Calculated properties

wurtzite Zn0.67Mg0.33O with Si on 4.17% of the cation sites and compensating vacancies on 4.17% of the cation sites, stress-free, one quasi-random Zn28Mg16Si2O48 cell, lowest unconstrained path found for polarization reversal in 48 formula units / r2SCAN+rVV10 / cell volume per cation at the saddle point: 23.47 Å3 / c/a ratio in the transition-state geometry: 1.570 / theoretical band gap (at the transition state): 1.84 eV
α-cristobalite SiO2(101) with 4.9 single silanols per nm², band of the bend of OH bonded to Ga (2 modes per cell) at the reacting site before the step Ga-O-H* + HfCl4 → Ga-O-HfCl3* + HCl (earlier: GaMe3 binds at O-H and loses Me as CH4, then H2O replaces the grafted group's Me with OH, releasing CH4 (twice)), 1.6 nm² cell / r2SCAN+rVV10 (remark: not checked against measurements) / IR intensity per cell with the field normal to the surface: 11 km/mol
silicon-I, complex of interstitial Ni and Se at a substitutional site (Niᵢ–Se(Si)), total spin moment of 0 μB in the +2 charge state and 1 μB in the +1 charge state / DD-r2SCAN / ΔQ (+2/+1): 1.23 amu^½ Å / peak atomic displacement for the +2/+1 charge-state pair: 0.14 Å
V_N + F near the Si₃N₄/Si(001) interface, distance from interface 1 into the amorphous Si₃N₄: 3.7 Å / HSE06 (remark: one site in one model) / net spin moment, q = +1: 1 μ_B / shortest bond distance from the F atom, to a neighbouring Si, charge state +1: 1.638 Å / partial charge of the fluorine atom from intrinsic atomic orbitals, charge state +1: -0.49 e / largest local magnetic moment by Hirshfeld analysis, on Si, charge state +1: 0.27 μ_B
a-In-Zn-O (cation ratio In:Zn = 5:1), In atom (bonded to 5 O and 1 H; to 6 O without the defect; 2.29 Å from the defect) at an O vacancy holding one H (charge +1; as H on metal; the missing O was bonded to 4 In; nearest metals In at 2.0 Å, In at 2.4 Å, In at 2.5 Å, In at 2.7 Å and Zn at 3.1 Å) / HSE06 on r2SCAN geometries (remark: such values missed their lab check, which had only other elements; a learned potential made the glass) / ¹¹⁵In quadrupole coupling C_Q (eQV_zz/h): 238 MHz
Mg_5 cluster on the clean MgO(100) surface, lowest total energy among the structures sampled, no cluster-surface reaction / rev-vdW-DF2 (remark: the same calculation in r2SCAN+rVV10 missed its lab check; a larger cell may hold a lower, longer shape) / E_b = [n E_adatom/slab − E_cluster/slab − (n − 1) E_slab]/n: 0.19 eV / energy to remove one atom from the cluster as an isolated adatom: 0.27 eV / E/atom above the bulk metal: 0.82 eV / binding energy per atom relative to free atoms (positive = bound): 0.55 eV / fragmentation energy into adsorbed clusters of 3 and 2 atoms: 0.72 eV
F₂-adsorbed slab of hydroxylated β-Ga₂O₃(010) with 5.8 terminal OH and 5.8 bridging OH per nm², associative (non-dissociative) adsorption at 0.73 nm⁻² / r2SCAN+rVV10 (remark: partly dissociated, with a bond stretched by over 18%; at best metastable, as a reacted form is lower in r2SCAN+rVV10) / shortest F-O bond length between adsorbate and surface: 1.87 Å / shortest H···F hydrogen-bond distance (surface O-H donor): 1.70 Å / largest Δd(F-F) on adsorption: 0.257 Å
Ru thermal ALD on the Ru(101̄1) surface with sequential Ru(cymene)(chd), O₂ and H₂ pulses, doses: 10 Pa for 2 s then 100 Pa for 10 s then 100 Pa for 10 s, with 5 s purges, chd: 1,3-cyclohexadiene, cymene: p-cymene / a mean-field microkinetic model on optB88-vdW//rev-vdW-DF2 (worse than guessing on published processes) (remark: this model missed its lab check; the model has no sink for the precursor's carbon, so any that stays limits growth; saturation is unsure, as dense layers rebuild the surface; the window has gaps) / lower limit of the ALD temperature window (scanned from 50 to 400 °C): 100 °C
sphalerite zinc selenide, interstitial H (Hᵢ), total spin moment of 0 μB in the +1 charge state and 1 μB in the 0 charge state / HISS (remark: a lower electronic state was found; one charge is never the lowest (negative U); such values missed their lab check) / Franck–Condon shift d_FC in charge state +1, from the geometry of charge state 0: 3.19 eV
a-Ga-Zn-O (cation ratio Ga:Zn = 1:1), Zn atom (bonded to 4 O; 3.01 Å from the defect) at an O vacancy holding two H (charge 0; as two H on metals; the missing O was bonded to 2 Ga and 1 Zn; nearest metals Ga at 1.7 Å, Ga at 2.0 Å, Zn at 2.4 Å, Zn at 3.0 Å and Zn at 3.3 Å) / r2SCAN (remark: such values missed their lab check; a learned potential made the glass) / C_Q (e²qQ/h) of ⁶⁷Zn: 19.2 MHz / asymmetry parameter of the nuclear quadrupole interaction: 0.31
Si on Ga's site with added H near the interface of Si3N4 on the polar faces of GaN, 0.8 Å into the GaN from interface 1, the Ga face, (0001), of GaN against Si3N4 / HISS (remark: one site in one model; a metastable level in HSE06; the same calculation in HSE06 missed its lab check) / thermodynamic charge-state transition energy (+1/0) from the valence band top of GaN: 1.92 eV
the reaction CH3CHCH2* → CH3CHCH* + H* on Al/Cu-terminated η2-CuAl(001) (axes b < c < a) / harmonic transition-state theory on optB88-vdW//rev-vdW-DF2 (remark: the same calculation in rev-vdW-DF2 missed its lab check on barriers) / lg(k_fwd/s⁻¹) at 200 °C: 1.5 / lg(k_fwd/s⁻¹) at 300 °C: 3.6 / lg(k_fwd/s⁻¹) at 400 °C: 5.1 / log10(k_rev/s⁻¹) at 300 °C, per site at unit coverages: 7.9 / log10 of the reactive sticking coefficient at 300 °C: -2.1
HfS₂(P-3m1):Ta_Hf 4.17%, 6.2×10²⁰ cm⁻³, bulk, neutral dopants in a periodic supercell, pristine r2SCAN+rVV10 lattice constants, -3m site symmetry, SOC neglected / r2SCAN on r2SCAN+rVV10 geometries (remark: not checked against measurements; another form is close in energy, and other methods may prefer it; its carriers are neither clearly free nor bound) / theoretical majority-channel Ta d gap-level centroid, E − E_VBM: 1.31 eV / theoretical minimum energy of the spin-majority Ta d level in the band gap, measured from the valence band maximum: 1.08 eV / theoretical maximum energy of the majority-spin Ta d-derived gap states above the VBM: 1.51 eV / filling of the majority-spin Ta d level in the gap: 53 % / PDOS weight on Ta of the majority-spin Ta-d in-gap state: 40 %
bare (110)-oriented copper surface, ordered monolayer of the thiol C8H18S (R-SH → RS* + ½ H2, R = octyl), coverage 3.72 molecules nm⁻², 1 per surface cell / BEEF-vdW on rev-vdW-DF2 geometries (remark: not checked against measurements) / WF of the uncoated surface: 4.66 eV
Mo(110) with no preadsorbed species, band of the in-plane vibration of H bonded to three Mo (the highest in wavenumber of 3 such; 2 modes per cell) at the reacting site after the step SiH2* → SiH* + H* (earlier: SiH4 dissociates at its bond to H, then the fragment gives H to the face), cell covering 1.1 square nanometres / PBEsol (remark: such values missed their lab check in r2SCAN+rVV10; the product may have lower forms) / intensity-weighted mean harmonic frequency: 934 1/cm
aminated monoclinic HfO₂(001) slab with 3.8 NH₂ and 3.8 OH per nm², both in bridge sites, surface Hf atom (bonded to 5 O, and to O of the adsorbate; 1.4 Å below the adsorbate-free surface's top heavy atom) beside reacted CoCp(CO)2 (turned into C7H7CoNO2 (with NH2 from the slab, on Hf)), adsorbed at an areal density of 0.95/nm² / r2SCAN on r2SCAN+rVV10 geometries (remark: the surface is metastable, as it has a lower form; other products may be lower) / net Bader charge of the hafnium atom in the ground state: 2.59 e
zinc orthostannate (P4₁22), Cd at the Zn position (Cd(Zn)), 4c site, 4-fold coordinated by oxygen, average site–O distance 1.99 Å / HSE06 (remark: this charge state isn't settled) / distance between Cd and its nearest neighbor O in the 0 charge state: 2.12 Å / off-centre displacement of the Cd atom at charge 0: 0.02 Å
ScAl (Pm3̄m), vacancy-mediated Cu diffusion, Sc-site substitutional–vacancy pair, vacancy also on the Sc site / r2SCAN (remark: this method missed its lab check; the whole cell distorts, so it may depend on the cell's size; may not be converged with the cell's size; an upper bound) / activation energy of diffusion at a fixed vacancy concentration: 1.61 eV
W (Im-3m), Re on W's site at the 1/2⟨111⟩ 71° mixed dislocation, Burgers vector 1/2⟨111⟩, line along ⟨111⟩, glide plane (110), one defect per 8.2 Å of line / PBEsol / shortest interatomic distance to Re in the bulk crystal: 2.73 Å / net charge on the rhenium atom from Löwdin population analysis, in the bulk: 0.23 e
the Wulff shape of polar orthorhombic (Pca21) Hf0.5Zr0.5O2, polar axis c, with water at a chemical potential of -1.5 eV from a free molecule's energy at 0 K, built from the faces (001), (010), (011), (100), (101), (110), (111) / r2SCAN+rVV10 (remark: not checked against measurements) / contribution of (010) facets to the total surface area: 6 %
intermediate in the aqueous oxidation of the Si-Si bond of Si(OH)-Si at a corner of a ten-atom cage cut from silicon and capped with H, as on a (111) face (a cluster model of silicon) by H2SO5, 3 further explicit waters, etchant at 1 mol/L, its parts already together, multistep oxidation; at this point: adduct / B3LYP-D4/C-PCM / interatomic distance r(Si-Si) for the bond to the departing group: 2.373 Å
parallel-plate capacitor of wurtzite-type AlN(0001) with both Cr(001) plates grounded, 8 cation planes thick, bcc Cr strained to fit the film, abrupt single-domain model, planes counted from the interface that the polarization points away from / r2SCAN+rVV10 (remark: not checked against measurements) / mean cation Bader charge q_Bader in cation plane 1: 2.39 e / mean cation Bader charge q_Bader in cation plane 2: 2.39 e / mean cation Bader charge q_Bader in cation plane 3: 2.39 e / mean cation Bader charge q_Bader in cation plane 4: 2.39 e / mean cation Bader charge q_Bader in cation plane 5: 2.39 e / mean cation Bader charge q_Bader in cation plane 6: 2.39 e
TiSi (Pnma), Ir migration by the vacancy mechanism, on Ti's site, paired with a vacancy of Ti, axes b < c < a / r2SCAN (remark: not checked against measurements; activation energies built on it missed their lab check) / activation energy for migration in the [010] direction: 3.32 eV / upper bound on the migration barrier for three-dimensional diffusion: 3.77 eV
Pd₂Al₃ (P3̄m1), free-standing [21̄1̄0] nanowire (d = 0.58 nm), 7-atom Al₄Pd₃ repeat unit, axial transport at 300 K / PBEsol + non-self-consistent spin-orbit coupling on rescaled r2SCAN geometries (remark: not checked against measurements) / ballistic conductance G_b: 4.07 G₀ / ballistic Landauer conductance per cross-sectional area G/A: 1.20 ×10¹⁵ S/m² / per-area ballistic conductance ratio (G/A)/(G/A)_bulk: 2.16 / σ/σ_bulk (same constant τ): 1.49